Computed values

We ran GGA-PBEsol on Ni3Zn [I4/mmm] and found that its formation energy is -0.12 eV/atom.